Calculated properties

Q: What does r²SCAN+U give for monoclinic Cu8 O16 Sr7 Zn1 (space group Cm, monoclinic)?
A: The formation energy is -1.84 eV/atom.

Task: estimate the r²SCAN+rVV10 result for tetragonal In2 Mg1 Te4 (space group I-4, tetragonal).
Answer: formation energy -0.61 eV/atom

Task: estimate the r²SCAN+rVV10 result for orthorhombic S2 Sc2 Te1 (space group Immm, orthorhombic).
Answer: formation energy -1.93 eV/atom

Task: estimate the r2SCAN meta-GGA result for Ca2MgZn2 (space group Immm).
Answer: formation energy -0.22 eV/atom

Q: What does r2SCAN meta-GGA give for triclinic Ir1 Mn1 Y1 (space group P1, triclinic)?
A: The formation energy is -0.64 eV/atom.

Task: estimate the r2SCAN meta-GGA result for orthorhombic Ir24 O47 (space group Amm2, orthorhombic) (non-spin-polarized).
Answer: formation energy -0.91 eV/atom

Task: estimate the HSEsol result for monoclinic Ag8 Cl1 In8 Te15 (space group C2, monoclinic).
Answer: formation energy -0.36 eV/atom

Task: estimate the r2SCAN meta-GGA result for rhombohedral ordered Hg0.5Zn0.5S (space group R3m, rhombohedral).
Answer: formation energy -0.56 eV/atom